Compound & Symmetry & System & experiment & Method & Remark & Result \\
\hline
cubic iron (Fe) & Fm-3m & (111) facet, 9.8 Å thick film & Fe (Im-3m): mean surface energy = 2.1 J/m² (generally measured just below the melting point) & DFT (PBE) & doubtful: it includes the strain energy of another functional's geometry & surface energy 3.00 J/m2 \\
hexagonal TaWN2 & P-6m2 & (11-20) facet, 7.3 Å thick film & - & DFT (PBEsol) & - & work function 4.61 eV \\